Crystal & Case & Method & Remark & ΔE_ads relative to the clean surface (positive = weaker adsorption) [eV] \\
\hline
BH2 on acac-precovered Rh(111) (1.3 acac/nm²) & 1.57 nm² cell, acac: acetylacetonate & RPBE//rev-vdW-DF2 & the same calculation in rev-vdW-DF2 missed its lab check on clean surfaces; a bond is so stretched that an adsorbate may be little more than its pieces; the clean surface's cell may differ in width & 0.04 \\